Relaxed structures from a DFT study of these cases:
- H2 adsorbed on Cu2O(100) with 5.6 bridging OH per nm² (a model of copper's native oxide), carrying the product of O-H* + MoOF4 → O-MoOF3* + HF
- the reaction MoOF3* + H2 → MoHOF2* + HF on Cu2O(100) with 5.6 bridging OH per nm² (a model of copper's native oxide), carrying the product of O-H* + MoOF4 → O-MoOF3* + HF
- the reaction MoOF3* + H2 → MoHF3(OH)* on Cu2O(100) with 5.6 bridging OH per nm² (a model of copper's native oxide), carrying the product of O-H* + MoOF4 → O-MoOF3* + HF

They can include metastable forms and reference structures, such as a clean host or a free molecule. Learned potentials proposed many of the starting structures, and made any amorphous part.

A slab (Cu64F3H17MoO41), relaxed in r2SCAN+rVV10 with the first 56 atoms held:
126
Lattice="11.9648 0 0 0 11.9648 0 0 0 27.5" pbc="T T F"
H 2.984 0.804 6.008
H 8.967 0.816 6.012
H 5.975 3.802 6.002
H 11.955 3.81 6.005
H 2.991 6.791 6.003
H 8.97 6.787 6
H -0.001 9.783 6.015
H 5.982 9.79 6.003
O 5.976 2.989 6.521
O 11.957 2.994 6.521
O 2.989 5.976 6.522
O 8.971 5.975 6.521
O 5.98 8.975 6.521
O 11.962 8.967 6.53
O 2.984 11.954 6.526
O 8.966 11.963 6.525
Cu 1.565 0.014 7.71
Cu 4.402 0.014 7.711
Cu 7.549 0.019 7.712
Cu 10.384 0.017 7.71
Cu 1.411 3.013 7.706
Cu 4.558 3.011 7.706
Cu 7.394 3.013 7.707
Cu 10.54 3.014 7.707
Cu 1.57 6.001 7.706
Cu 4.406 5.999 7.708
Cu 7.552 5.999 7.706
Cu 10.388 6.001 7.708
Cu 1.416 8.988 7.714
Cu 4.563 8.997 7.706
Cu 7.397 8.995 7.708
Cu 10.542 8.988 7.713
O 5.975 0.001 8.656
O 2.984 2.988 8.651
O 8.967 2.99 8.653
O 5.98 5.982 8.652
O 11.962 5.983 8.652
O 2.992 8.972 8.655
O 8.968 8.971 8.656
O 11.957 11.963 8.655
Cu 2.983 1.487 9.714
Cu 5.978 1.505 9.71
Cu 8.969 1.488 9.714
Cu 11.958 1.503 9.708
Cu 2.985 4.491 9.708
Cu 5.98 4.481 9.716
Cu 8.97 4.493 9.71
Cu 11.96 4.482 9.714
Cu 2.989 7.469 9.715
Cu 5.978 7.486 9.708
Cu 8.969 7.469 9.718
Cu 11.961 7.485 9.71
Cu 2.986 10.476 9.71
Cu 5.977 10.464 9.718
Cu 8.969 10.476 9.71
Cu 11.958 10.46 9.715
O 0.055 2.99 10.783
O 5.947 2.989 10.791
O 3.003 5.977 10.788
O 8.954 5.98 10.795
O 0.038 8.97 10.793
O 5.957 8.971 10.793
O 3.029 11.962 10.792
O 8.87 11.961 10.783
Cu 7.461 3.029 11.827
Cu 10.506 3.018 11.83
Cu 10.464 5.975 11.847
Cu 7.461 8.945 11.848
Cu 1.499 11.959 11.806
Cu 10.383 11.959 11.813
Cu 4.472 0.006 11.927
Cu 4.493 2.941 11.91
Cu 1.531 2.955 11.891
Cu 1.512 5.971 11.86
Cu 4.473 5.965 11.891
Cu 7.461 5.974 11.874
Cu 1.521 9.011 11.888
Cu 4.49 9.017 11.898
Cu 10.497 8.955 11.852
Cu 7.424 11.962 11.918
O 11.922 0.011 12.79
O 8.98 3.056 12.856
O 0.003 5.968 12.902
O 8.974 8.941 12.892
O 5.947 0.019 13.018
O 3.014 2.894 12.991
O 5.968 5.958 12.958
O 3.009 9.071 12.978
Cu 8.973 1.447 13.756
Cu 11.911 1.595 13.763
Cu 11.895 10.423 13.811
Cu 9.036 10.568 13.764
Cu 6.161 1.592 13.939
Cu 6.171 4.415 13.934
Cu 11.922 4.417 13.879
Cu 2.961 4.504 13.867
Cu 9.033 4.598 13.861
Cu 9.024 7.393 13.881
Cu 2.971 7.459 13.857
Cu 6.075 7.53 13.899
Cu 11.95 7.522 13.868
Cu 6.101 10.399 13.919
Cu 2.723 1.366 13.966
Cu 2.734 10.597 13.962
O 9.059 0.028 14.927
O 11.951 2.972 15.001
O 2.88 5.985 14.956
O 0.078 8.98 14.965
O 6.282 3.003 15.117
O 9.16 5.99 15.072
O 6.11 8.96 15.067
O 2.421 11.962 15.201
H 11.157 2.891 15.557
H 7.132 2.965 15.578
H 3.585 5.983 15.612
H 6.906 8.957 15.611
O 11.65 11.841 15.592
H 8.43 5.975 15.702
H 11.384 9.031 15.672
H 0.633 11.939 15.822
H 3.108 0.001 15.879
F 9.618 1.942 16.235
Mo 10.011 0.007 16.533
F 10.173 10.123 16.927
H 11.024 0.945 17.502
F 8.807 0.014 17.944
